First-principles data

1. AlGaSb₂ (No. 115): PBE0 (remark: doubtful: it includes the strain energy of another functional's geometry) energy of mixing from GaSb and AlSb in the F-43m structure 2.865 meV/atom